DFT results

Calculations on an ordered monolayer of the sulfonic acid C8H18O3S (R-SO3H → RSO3* + ½ H2, R = octyl) on clean rhodium (111) surface (4.6 molecules per nm², 2 per cell) with optB88-vdW on rev-vdW-DF2 geometries (remark: not checked against measurements) yield an average reaction energy per adsorbate (uncoated surface and gas as reference, negative = favourable) of -2.13 eV. Calculations on the reaction Ga-O-H* + SiMe3(NMe2) → Ga-O-SiMe3* + HNMe2 (next cycle's ligand exchange; following O-H* + GaMe3 → O-GaMe2* + CH4 and then O-GaMe2* + H2O → O-GaMe(OH)* + CH4 and then O-GaMe(OH)* + H2O → O-Ga(OH)2* + CH4; the grafted Ga is bonded to one O and one OH of the surface) on low-cristobalite SiO2(101) carrying 4.9 single (Q³) SiOH groups per 100 Å² (1.63 nm² cell) with transition-state theory on HSE06-D3(BJ)//r²SCAN+rVV10 with a ωB97M-V cluster correction (remark: r2SCAN+rVV10 missed its lab check on barriers; a higher saddle may lie on the way; the barrier may be largely the molecule's release from another site; the starting surface has a lower form) yield a log10 of the first-order rate constant in s⁻¹ for barrier crossing from the adsorbed state at 100 °C of -6.5, a log10 of the first-order rate constant in s⁻¹ for barrier crossing from the adsorbed state at 200 °C of -2.6, a log10 of the first-order rate constant in s⁻¹ for barrier crossing from the adsorbed state at 300 °C of -0.2 and a log10 of the first-order rate constant in s⁻¹ for barrier crossing from the adsorbed state at 400 °C of 1.6. With r²SCAN+rVV10, we obtain for the reaction Cu(acac)2 → Cu(acac)* + acac* (dissociative adsorption) on pristine Cu(111) surface (0.88 nm² cell) (remark: crowded by its periodic images) a change in activation energy on including ZPE, with the adsorbed state as the initial state of 0.00 eV and a zero-point correction to ETS, with the separated reactants as the zero of energy of -0.05 eV. With r²SCAN+rVV10//rev-vdW-DF2, we obtain for the loss of H from Ir(acac)(CO)2* to give Ir(CH3C(O)CC(CH3)O)(CO)2* and H* on Ir(111) precovered by NH at 5.6 per nm² (1.61 nm² cell, acac: acetylacetonate) (remark: the same calculation in rev-vdW-DF2 missed its lab check on clean surfaces' barriers; the layer has a lower arrangement that the search missed; the barrier may be far too high, as the path may not begin at the reactant's lowest pose; the layer rearranges into a higher form than its reference, and a lower one may exist; the search may have missed a lower arrangement of the layer; it binds differently on the clean surface) a ΔETS relative to the clean surface (gas-phase reference for both) of 0.81 eV. With RPBE//rev-vdW-DF2, we obtain for SiHCl3(ads) → SiHCl2(ads) + Cl(ads) on tetragonal MoSi2(112) (Si termination, Si precoverage 16.9 nm⁻²) (1.24 nm² cell) (remark: the layer has a lower arrangement that the search missed; the surface itself rearranges; counts from the reactant's rearranged layer; the top may be too high, as its layer is in a higher form than the reactant's) an Ea,app (from the gas-phase reactant) of 0.97 eV and a ΔETS relative to the clean surface (gas-phase reference for both) of -0.06 eV. With transition-state theory on PBEsol, we obtain for an individual Mg adatom at the Ti(0001) B-step with triangular microfacets (remark: the same calculation in r2SCAN+rVV10 missed its lab check on barriers; only a scale, as the barrier is under 3 kT) an edge-diffusion jump rate per path along the base of the step at 25 °C of 3.6e+11 s⁻¹, an edge-diffusion jump rate per path along the base of the step at 100 °C of 5.4e+11 s⁻¹, an edge-diffusion jump rate per path along the base of the step at 250 °C of 8.6e+11 s⁻¹ and an edge-diffusion jump rate per path along the base of the step at 400 °C of 1.1e+12 s⁻¹. Calculations on a Ga atom (bonded to 5 O; to 4 O without the defect; 2.54 Å from the defect) (the lower in coupling of 2 such) at interstitial H (charge -1; as a hydroxyl; nearest metals Ga at 2.4 Å, Zn at 2.4 Å, Ga at 2.5 Å, Ga at 2.5 Å and In at 2.8 Å) in amorphous oxide with a metal composition of In:Ga:Zn = 1:4:1 with LAK on r²SCAN geometries (remark: such values missed their lab check; a learned potential made the glass; metals trap two of the electrons, and in HSE06 such forms are almost never as stable as charge +1) yield a ⁷¹Ga QCC (C_Q) of -15.0 MHz. With r²SCAN with half a core hole, we obtain for an O atom (neighbours Ga at 1.87 Å (which has 4 O), In at 2.02 Å (5 O), In at 2.14 Å (5 O)) in amorphous InGaZnO4 of low density (5.53 g/cm³) (defect-free, quenched sample 5, rearranged to a lower form, 1 eV broadening, energy scale calibrated to ZnO's measured peak) (remark: not checked against measurements; a learned potential made the glass) an O K-edge absorption cross section at the 1st of 4 peaks of 0.86 Mb, an O K-edge XAS peak cross-section (peak 2 of 4) of 0.88 Mb, an oxygen K-edge X-ray absorption cross section at peak 3 of 4 of 0.99 Mb and an absolute height of the 4th of 4 oxygen K-edge XAS peaks of 0.46 Mb. Calculations on an F atom (bonded to C) of intact adsorbed CF3 on bare Mo(110) surface (coverage 0.89 per nm²) with RPBE ΔSCF on r²SCAN+rVV10 geometries (remark: its lab check passed, but had no case like this) yield a F 1s core-level binding energy (CLBE, Fermi-level reference, aligned to one measured peak) of 686.96 eV. Calculations on the reaction Ru(C6H6)(tmm)* → Ru(C6H6)* + tmm* on Ru(0001) precovered with 3.1 tmm per nm² (1.59 nm² cell, tmm: trimethylenemethane) with RPBE//rev-vdW-DF2 (remark: the clean surface's value is doubtful; only an estimate, as no saddle converged; it binds differently on the clean surface) yield a ΔETS relative to the clean surface (gas-phase reference for both) of 5.11 eV. Calculations on *SiICH2CHCH2 → *SiCH2CHCH2 + *I on the Co/Si-terminated CoSi2(110) facet with harmonic transition-state theory on rev-vdW-DF2 (remark: this method missed its lab check on barriers; the surface itself rearranges) yield a log10 of the forward rate constant in s⁻¹ at 200 °C of 7.3, a log10 of the forward rate constant in s⁻¹ at 300 °C of 8.2 and a log10 of the forward rate constant in s⁻¹ at 400 °C of 8.8. Calculations on an O atom (bonded to 1 Ga and 3 Zn; 3.65 Å from the defect) at an O vacancy holding one H (charge +1; as H on metal; the missing O was bonded to 1 Ga and 2 Zn; nearest metals Ga at 1.7 Å, Zn at 1.9 Å, Zn at 2.1 Å, Ga at 3.2 Å and Zn at 3.2 Å) in a-Ga-Zn-O (cation ratio Ga:Zn = 1:5) with r2SCAN (remark: not checked against measurements; a learned potential made the glass; without the cell's charged background, about 0.2 eV higher per unit of positive charge; with the core hole its sign may differ) yield an initial-state O 1s binding energy relative to the average for oxygen in the defect-free film of 0.34 eV and an O 1s BE shift (initial state only, same atom, defective minus pristine) of 0.01 eV.